First-principles data

Compound  Symmetry  Case  Theory  Remark  Result
CuAu-I ordered InGaAs2  P-4m2  N on As's site next to a vacancy of As, an ordered alloy, in the lowest form on its migration path  r²SCAN  a rival form or path lies close; not checked against measurements  relaxation volume for q = +1, EF at the VBM -38.4 Å³; relaxation volume for q = +1, EF at the CBM -23.1 Å³
gaseous AuF2⁺  -  triplet, cation of: gold difluoride  r2SCAN-D4//ωB97X-D3(BJ)  the singlet is spin-contaminated, so the true gap is probably about twice this  singlet–triplet electronic energy gap (ES − ET) 0.06 eV
InGaZnO4  P2/m, No. 10  lithium incorporated on the zinc sublattice (LiZn), Ga and Zn ordered in rows, charge 0, spin 1/2, about C1 symmetry, nucleus: Li with 4 O at 1.95 to 2.03 Å, part of the defect, 2.03 Å from the atom with the most spin  r2SCAN on HSE06 geometries  -  contact hyperfine coupling to the lithium-7 nucleus -2.63 MHz; b(⁷Li) in A∥ = a + 2b 2.10 MHz; CQ(⁷Li) -0.12 MHz; spin density integrated over the atom's Voronoi cell -0.005 electrons
gas-phase abstraction Ni(tmeda)Cl2 + SiH3 → Ni(tmeda)Cl + SiH3Cl  -  tmeda: tetramethylethylenediamine  r2SCAN-D4//ωB97X-D3(BJ)  the same calculation in ωB97M-V missed its lab check on transition metals' reaction enthalpies  ΔH_rxn at 298 K -78.6 kJ/mol
amorphous Al2O3  -  reaction Al-O + NH3 → Al-NH2 + H-O of one molecule with one Al-O bond, at one 1.83 Å bond picked for a low transition state, with the attacked Al bonded to 5 O, and the leaving O to 3 Al at angles of 118° and 148° to the bond  r2SCAN on r2SCAN+rVV10 geometries  barely checked against measurements; a learned potential made the glass; other bonds change too; probably about 0.2 eV too low, to judge by coupled cluster on molecules; the search is unsure in glasses with a metal; includes a lasting rearrangement of the glass  energy of the activated complex relative to the free gas and the bare glass 0.68 eV
formation of Ti* and Cl* from TiCl* on the Si-terminated (021) plane of C49-type TiSi2 (axis convention a < c < b)  -  -  harmonic transition-state theory on RPBE//rev-vdW-DF2  the surface itself rearranges  log10(kf/s⁻¹) at 200 °C -4.3; log10(kf/s⁻¹) at 300 °C -1.5; log10(kf/s⁻¹) at 400 °C 0.5; 300 °C reverse rate constant per site at unit coverages, log10(k/s⁻¹) 7.1
aqueous-phase rupture of the Ge–N linkage in Ge(OH)3-NHGe(OH)3, a molecular model of surface-oxidised germanium nitride, by H2O2 whose O–O bond stays unbroken  -  3 further explicit waters, etchant at 1 mol/L, an alternative to the lowest path found, associative path  ωB97M-V/SMD//B3LYP-D4  this method missed its lab check  ΔG‡(25 °C, largest rise from reactants or any earlier minimum) 59.5 kJ/mol
gas-phase reaction InH2⁻ → InH + H⁻  -  -  ωB97M-V//ωB97X-D3(BJ)  not checked against measurements  D(0 K) 2.05 eV
clean Si(001)-2×1, with its top layer of Ge  -  reaction InCH3(g) → InCH3* (adsorption of a growth species), 2.36 nm² cell  RPBE//r2SCAN+rVV10  not checked against measurements  adsorption energy (negative if bound) -1.17 eV
the reaction cyclo[C(CH2)CCHCHCH]* + O* → cyclo[C(CH)CCHCHCH]* + OH* on Pt(111)  -  -  optB88-vdW//rev-vdW-DF2  not checked against measurements  ΔE_rxn (species adsorbed separately) 0.29 eV
third transition state in the aqueous cleavage of the Si-O bond of Si(NH2)3-OSiH3 (a cluster model of silicon oxynitride) by HF2⁻  -  3 further explicit waters, etchant at 1 mol/L, associative path; at this point: Si-O breaks and H transfer  ωB97M-V/SMD//B3LYP-D4  -  Wiberg bond index of the Si–O bond to the leaving group 0.20; q_IAO(central Si) 1.82 e; leaving-oxygen IAO charge -0.90 e
the gas-phase dissociative ionization e⁻ + GeOI2 → GeOI + I⁺ + 2 e⁻  -  -  r2SCAN-D4//ωB97X-D3(BJ)  not checked against measurements  thermochemical threshold at 0 K 12.41 eV
clean NiSi(010) surface (indexed in Pnma with b as the shortest axis)  -  surface Si atom (bonded to 4 Ni and Si, and to C of the adsorbate; 0.2 Å above the adsorbate-free surface's top heavy atom; one of 2 alike) beside intact adsorbed NiCp2, coverage 0.89 per nm²  r2SCAN on r2SCAN+rVV10 geometries  the thin slab distorts; the surface is metastable, as it has a lower form; partly dissociated, with a bond stretched by over 18%  atoms-in-molecules (AIM) charge on Si in the ground state 0.84 e; Bader charge on core-ionised Si, counting the hole's positive charge -0.12 e
gas-phase reaction AuMe3(NCMe) → AuMe3 + MeCN  -  NCMe: acetonitrile  ωB97M(2)//PBE0-D3(BJ)  this method missed its lab check  bond dissociation enthalpy, ΔH_298 89.7 kJ/mol
reaction Ru(PhEt)(chd)* → Ru(chd)* + PhEt* on Ru(0001) precovered with 5.0 O per nm²  -  1.59 nm² cell, PhEt: ethylbenzene, chd: 1,3-cyclohexadiene  rev-vdW-DF2  DFT didn't follow the whole path; the saddle is mainly another motion than the bond's breaking  Ru–C distance in the transition state, breaking bond 2.16 Å; imaginary frequency of the transition state (magnitude, rigid slab) 38 cm⁻¹; total net Bader charge of the adsorbed species in the TS geometry 0.12 e; ZPE correction to the forward barrier -0.10 eV
gaseous SiF2(OH)2⁺  -  doublet, cation of: difluorodihydroxysilane  ωB97X-D3(BJ)  -  Hirshfeld atomic charge of Si 0.80 e; Hirshfeld charge on each F atom -0.11 e; Hirshfeld charge on each OH ligand 0.21 e; Hirshfeld spin on Si 0.01; Hirshfeld spin population ρ_spin of each F 0.00; spin population of each hydroxido ligand (Hirshfeld) 0.49
dipolar dissociation (DD) channel e⁻ + PbCl3 → Cl⁻ + [PbCl2]⁺ + e⁻ (gas phase)  -  -  B2GP-PLYP-D3(BJ)//ωB97X-D3(BJ)  not checked against measurements  thermochemical threshold at 0 K 7.43 eV
H diffusing outward at the Cu(110) surface  -  1.8 H atoms/nm², from its most stable site up to 2.15 Å deep to that on the surface  r2SCAN+rVV10 on rescaled rev-vdW-DF2 geometries  -  overall activation energy (no ZPE) 0.41 eV
Pd2Si  P-62m  free-standing 0.47 nm diameter [2-1-10] nanowire, 8 atoms per repeat, as Pd5Si3, 300 K, current along the wire  r²SCAN  not checked against measurements; partly reconstructed from the ideal cut; magnetic here, unlike the bulk, perhaps spuriously; functionals differ widely on its moments; very sensitive to the Fermi level  ballistic conductance at E − EF = -0.2 eV 2.75 G₀; ballistic conductance at E − EF = -0.1 eV 1.69 G₀; ballistic conductance at E − EF = +0.1 eV 1.83 G₀; ballistic conductance at E − EF = +0.2 eV 1.72 G₀
hydroxylated (-111) face of monoclinic-phase ZrO2 with bridge-bonded OH at an areal density of 4.5 nm⁻²  -  band of the O-H stretch of OH bonded to two Zr (4 modes per cell) at the reacting site before the step O-H* + MoO2Cl2 → O-MoO2Cl* + HCl, 1.3 nm² cell  GGA-PBEsol  -  ⟨d⟩ of the stretching bonds 0.975 Å
monoclinic HfO2  P21/c  Na on Hf's site, charge -3, no free-carrier scattering, averaged over directions  r2SCAN + T-matrix and Boltzmann transport  this method missed its lab check on dopants that give free carriers; the defect's scattering is probably a little low; the host's anharmonic force constants fit less well than usual  defect density threshold for 10% suppression of κph at T = 300 K 3.9e+19 cm⁻³; defect density threshold for 50% suppression of κph at T = 300 K 5.6e+20 cm⁻³
polar orthorhombic (Pca21) ZrO2 with N on 3.12% of the anion sites and compensating vacancies on 1.56% of the O sites  -  stress-free, Zr32O61N2 cell, uniform polarization reversal with oxygen crossing the cation planes, through Pbcm  HSE06 on r2SCAN+rVV10 geometries  -  theoretical band gap (at the transition state) 4.07 eV
gaseous Si(vinyl)4  -  name: tetravinylsilane  ωB97M-V without VV10//ωB97X-D3(BJ)  not checked against measurements  mean static electronic polarisability 18.6 Å³
tetragonal (P42/nmc) Hf0.5Zr0.5O2 doped with 6.25 at.% Ti (cation basis)  -  clamped to the polar phase's (111) plane at +2% biaxial strain, in its own lowest orientation, one quasi-random Hf15Zr15Ti2O64 cell  r²SCAN  not checked against measurements; the tetragonal cell is distorted, and is tetragonal only on average  shortest cell edge in the pseudocubic setting 5.060 Å; length of the middle pseudocubic axis 5.114 Å; long-axis lattice parameter of the pseudocubic cell 5.265 Å